formula  symmetry  system  functional  remark  result
trinickel aluminide  P-6m2  -  GGA-PBEsol  -  Drude plasma energy (along c) 4.324 eV; resistivity times mean free path, ρλ (mean over directions) 7.549 10⁻¹⁶ Ω m²; resistivity times mean free path, ρλ (in the basal plane) 6.466 10⁻¹⁶ Ω m²; resistivity times mean free path, ρλ (along c) 11.35 10⁻¹⁶ Ω m²
IrCu  P-6m2  -  GGA-PBE  doubtful  Drude plasma energy (along c) 3.972 eV
manganese disulphide  R-3m  -  rev-vdW-DF2  -  Drude plasma energy (along c) 0.865 eV; resistivity times mean free path, ρλ (mean over directions) 30.00 10⁻¹⁶ Ω m²; resistivity times mean free path, ρλ (in the basal plane) 21.38 10⁻¹⁶ Ω m²; resistivity times mean free path, ρλ (along c) 155.4 10⁻¹⁶ Ω m²
tulameenite (FePt2Cu)  -  -  GGA-PBEsol  not the ground state  Drude plasma energy (along c) 6.196 eV; resistivity times mean free path, ρλ (mean over directions) 8.492 10⁻¹⁶ Ω m²; resistivity times mean free path, ρλ (in the basal plane) 8.625 10⁻¹⁶ Ω m²; resistivity times mean free path, ρλ (along c) 8.238 10⁻¹⁶ Ω m²
NiAs-type CrSb  P63/mmc  spins ferromagnetic  GGA-PBEsol  -  Drude plasma energy (along c) 4.305 eV; resistivity times mean free path, ρλ (mean over directions) 13.17 10⁻¹⁶ Ω m²; resistivity times mean free path, ρλ (in the basal plane) 13.42 10⁻¹⁶ Ω m²; resistivity times mean free path, ρλ (along c) 12.70 10⁻¹⁶ Ω m²
CoNiCu2  P4mm  -  GGA-PBEsol  -  Drude plasma energy (along c) 5.607 eV; resistivity times mean free path, ρλ (mean over directions) 8.330 10⁻¹⁶ Ω m²; resistivity times mean free path, ρλ (in the basal plane) 7.441 10⁻¹⁶ Ω m²; resistivity times mean free path, ρλ (along c) 10.95 10⁻¹⁶ Ω m²
B2 NiMn  Pm-3m  at 5 GPa  GGA-PBEsol  -  Drude plasma energy (along c) 5.679 eV; resistivity times mean free path, ρλ (mean over directions) 7.449 10⁻¹⁶ Ω m²; resistivity times mean free path, ρλ (in the basal plane) 7.457 10⁻¹⁶ Ω m²; resistivity times mean free path, ρλ (along c) 7.431 10⁻¹⁶ Ω m²
RhCo2Ni  P3m1  -  GGA-PBE  -  Drude plasma energy (along c) 4.514 eV; resistivity times mean free path, ρλ (mean over directions) 6.987 10⁻¹⁶ Ω m²; resistivity times mean free path, ρλ (in the basal plane) 6.058 10⁻¹⁶ Ω m²; resistivity times mean free path, ρλ (along c) 10.08 10⁻¹⁶ Ω m²
Fe3Pd  P-6m2  -  GGA-PBE  -  Drude plasma energy (along c) 4.762 eV; resistivity times mean free path, ρλ (mean over directions) 8.145 10⁻¹⁶ Ω m²; resistivity times mean free path, ρλ (in the basal plane) 7.078 10⁻¹⁶ Ω m²; resistivity times mean free path, ρλ (along c) 11.66 10⁻¹⁶ Ω m²
NiPd  R-3m  -  GGA-PBE  -  Drude plasma energy (along c) 5.619 eV; resistivity times mean free path, ρλ (mean over directions) 6.260 10⁻¹⁶ Ω m²; resistivity times mean free path, ρλ (in the basal plane) 5.824 10⁻¹⁶ Ω m²; resistivity times mean free path, ρλ (along c) 7.364 10⁻¹⁶ Ω m²
FeCo3  P4/mmm  -  GGA-PBEsol  -  Drude plasma energy (along c) 6.192 eV; resistivity times mean free path, ρλ (mean over directions) 5.563 10⁻¹⁶ Ω m²; resistivity times mean free path, ρλ (in the basal plane) 5.075 10⁻¹⁶ Ω m²; resistivity times mean free path, ρλ (along c) 6.889 10⁻¹⁶ Ω m²
WCrN2  P3m1  on the lattice of WMoN2  GGA-PBE  -  Drude plasma energy (along c) 1.363 eV; resistivity times mean free path, ρλ (mean over directions) 23.51 10⁻¹⁶ Ω m²; resistivity times mean free path, ρλ (in the basal plane) 17.28 10⁻¹⁶ Ω m²; resistivity times mean free path, ρλ (along c) 84.38 10⁻¹⁶ Ω m²
CoIrAgCu  P3m1  on the lattice of RuIrAgCu  GGA-PBE  doubtful  Drude plasma energy (along c) 4.471 eV
CoPdNi  P3m1  -  GGA-PBEsol  -  Drude plasma energy (along c) 5.555 eV; resistivity times mean free path, ρλ (mean over directions) 5.885 10⁻¹⁶ Ω m²; resistivity times mean free path, ρλ (in the basal plane) 5.023 10⁻¹⁶ Ω m²; resistivity times mean free path, ρλ (along c) 8.964 10⁻¹⁶ Ω m²
IrRhNiAl3  P4mm  -  GGA-PBEsol  doubtful  Drude plasma energy (along c) 4.573 eV; resistivity times mean free path, ρλ (along c) 10.66 10⁻¹⁶ Ω m²
Co2AgAl  P-6m2  -  GGA-PBE  -  Drude plasma energy (along c) 4.801 eV; resistivity times mean free path, ρλ (mean over directions) 11.60 10⁻¹⁶ Ω m²; resistivity times mean free path, ρλ (in the basal plane) 11.73 10⁻¹⁶ Ω m²; resistivity times mean free path, ρλ (along c) 11.36 10⁻¹⁶ Ω m²
CoCu  P3m1  on the lattice of CoAl  GGA-PBEsol  -  Drude plasma energy (along c) 5.411 eV; resistivity times mean free path, ρλ (mean over directions) 8.635 10⁻¹⁶ Ω m²; resistivity times mean free path, ρλ (in the basal plane) 7.495 10⁻¹⁶ Ω m²; resistivity times mean free path, ρλ (along c) 12.41 10⁻¹⁶ Ω m²
CoPd  P-6m2  -  GGA-PBE  -  Drude plasma energy (along c) 5.962 eV; resistivity times mean free path, ρλ (mean over directions) 7.153 10⁻¹⁶ Ω m²; resistivity times mean free path, ρλ (in the basal plane) 6.797 10⁻¹⁶ Ω m²; resistivity times mean free path, ρλ (along c) 7.989 10⁻¹⁶ Ω m²